{"compound": "GeC7", "space_group": "P-43m", "method": "PET-OMat-S (machine-learned potential)", "volume [Å³/atom]": 7}
{"compound": "NaYBi", "space_group": "I4/mmm, No. 139", "method": "MACE-MPA-0 (machine-learned potential)", "bulk modulus [GPa]": 35}
{"compound": "Pb2TiSnO6", "space_group": "I4mm, No. 107", "method": "MACE-MPA-0 (machine-learned potential)", "elastic constant C44 [GPa]": 1.30, "Poisson's ratio (Hill average)": 0.393}
{"compound": "BN", "space_group": "P-6m2", "system": "neutral N vacancy (site 2 of 2), 36-atom cell", "method": "rev-vdW-DF2", "net spin moment of the cell [μB]": 0.999, "largest spin moment on one atom [μB]": 0.095}
{"compound": "zinc silicon nitride", "space_group": "R3m, No. 160", "method": "HSE06@PBE", "calculated band gap [eV]": 2.1}
{"compound": "Ru5Si3(100) slab", "space_group": "Pbam, No. 55", "system": "t_film = 10.4 Å", "method": "BLYP", "remark": "doubtful: it includes the strain energy of another functional's geometry", "surface energy [J/m2]": 1.6}
{"compound": "HfTi2ZrO8", "space_group": "P422, No. 89", "method": "PBEsol", "calculated band gap [eV]": 3.0}
{"compound": "InBNP(11-20) slab", "space_group": "P3m1, No. 156", "system": "t_film = 8.4 Å", "method": "PBE", "mean distance to the nearest neighbour [Å]": 1.770, "distance between the film's outermost nuclei [Å]": 6.934, "shortest distance between two atoms [Å]": 1.391}
{"compound": "ordered PbS0.75Se0.25", "space_group": "I4/mmm, No. 139", "system": "chlorine atom occupying a selenium lattice site (ClSe), site fraction 1/4", "method": "PBE", "lattice constant a [Å]": 6.076, "lattice constant c [Å]": 12.10, "mean distance from the doped site to its 6 nearest neighbours [Å]": 3.125, "change in volume per atom [%]": 0.059}
{"compound": "RuCoAl2", "space_group": "P4/mmm", "system": "(110) surface, 6.2 Å film", "method": "PW91", "remark": "doubtful: it includes the strain energy of another functional's geometry", "surface energy [J/m2]": 2.1}
{"compound": "CoAgCu", "space_group": "I4mm", "system": "(110) surface, 5.5 Å film", "method": "LDA", "work function [eV]": 4.9}
{"compound": "ordered Mg0.5Zn0.5O(11-20) slab", "space_group": "P3m1, No. 156", "system": "t_film = 8.2 Å", "method": "PBE+D3", "remark": "doubtful: it includes the strain energy of another functional's geometry", "surface energy [J/m2]": 1.6}
{"compound": "Ag6AlSn", "space_group": "Pmm2, No. 25", "system": "copper atom occupying a silver lattice site (CuAg) (site 4 of 4), site fraction 1/24", "method": "PET-OMat-S (machine-learned potential)", "substitution energy [eV]": 0.2}
{"compound": "ordered Zr0.5Hf0.5O2(100) slab", "space_group": "I-4m2, No. 119", "system": "t_film = 8.1 Å", "method": "HSE06@PBE", "ionization energy [eV]": 8.0}
{"compound": "IrCoGeSi", "space_group": "P2_1, No. 4", "method": "MACE-MPA-0 (machine-learned potential)", "formation energy [eV/atom]": -0.4}
{"compound": "ordered Si0.5Ge0.125Sn0.375", "space_group": "Pmm2, No. 25", "method": "PBEsol", "density of states within about 0.4 eV of the Fermi level [states/eV per atom]": 0.095}